DFT results

## hydrogen interstitial defect in a-Sn-Zn-O, Sn/Zn = 2/1, mean across sites, E<sub>F</sub> at CBM, reservoir ½H<sub>2</sub>
HSE06 (relaxed in HSE06) results
remark: a learned potential made the glass; not checked against measurements
E<sub>form</sub> at charge -1 (only hydride sites included at charge -1): 1.43 eV

## Ni(CH3C(O)CHC(CH2)O)(acac) adsorbed on Ni/Si-terminated NiSi(010) (axes b < a < c), acac: acetylacetonate
r2SCAN+rVV10//rev-vdW-DF2 results
remark: the same calculation in rev-vdW-DF2 missed its lab check
formation energy referenced to solid Ni and gas-phase CH<sub>4</sub>, H<sub>2</sub>O and H<sub>2</sub>: 8.18 eV

## near-interface oxygen vacancy in the a-Al<sub>2</sub>O<sub>3</sub>/SnO(001) stack, 6.1 Å deep in amorphous Al<sub>2</sub>O<sub>3</sub> from interface 2, site coordinated to 3 Al, E<sub>F</sub> = 0 measured from the SnO VBM, molecular O<sub>2</sub> reference
HSE06+D3(BJ) results
remark: one site in one model; a lower structure may be missing; not checked against measurements
formation energy for a defect charge of +2: 5.01 eV

## self-trapped holes (a peroxide at charge +2) in amorphous In-Ga-Zn oxide (In:Ga:Zn = 1:1:2), on atoms within a few Å of an O site at the top of the valence band, originally bonded to Zn at 1.95 Å, Zn at 2.02 Å, In at 2.12 Å, In at 2.35 Å, Fermi level at the conduction band minimum, against the perfect film
HSE06 hybrid DFT results
remark: a learned potential made the glass; not checked against measurements, and a related check on crystals missed; one site in one model
energy of formation for charge state +2: 3.33 eV

## Al(C<sub>2</sub>H<sub>5</sub>)<sub>2</sub> adsorbed on η2-CuAl(001) terminated by Al and Cu (axes b < c < a)
optB88-vdW//rev-vdW-DF2 results
remark: the same calculation in rev-vdW-DF2 missed its lab check
E<sub>f</sub> [reference phases: Al(s), CH<sub>4</sub>(g), H<sub>2</sub>(g)]: 1.69 eV

## an interstitial O2 molecule in amorphous InGaZnO4 of low density (4.75 g/cm³), at a site beside a void where it rests at charge 0 as a triplet O2 molecule, with O bonded to Zn at 2.42 Å, and O bonded to no metal, Fermi level at the conduction band minimum, against O2 gas
DD-PBE0 results
remark: a learned potential made the glass; not checked against measurements, and a related check on crystals missed; without dispersion; one site in one model
energy of formation for charge state 0: -0.02 eV
energy of formation for charge state -1: -1.08 eV
energy of formation for charge state -2: -1.91 eV

## CH<sub>3</sub>CH adsorbed on the Al/Ru-terminated RuAl(110) surface
rev-vdW-DF2 results
remark: this method missed its lab check; some starts fell apart, so it may be short-lived
reaction energy of formation from gaseous CH<sub>4</sub> and gaseous H<sub>2</sub>: 1.14 eV

## Al(CH3)2 adsorbed on Al-terminated θ-CuAl2(001) precovered with 1.1 iPr-amd per nm², 1.83 nm² cell, iPr-amd: N,N'-diisopropylacetamidinate
RPBE//rev-vdW-DF2 results
remark: the same calculation in rev-vdW-DF2 missed its lab check on clean surfaces
E<sub>f</sub> [reference phases: Al(s), CH<sub>4</sub>(g), H<sub>2</sub>(g)]: 1.59 eV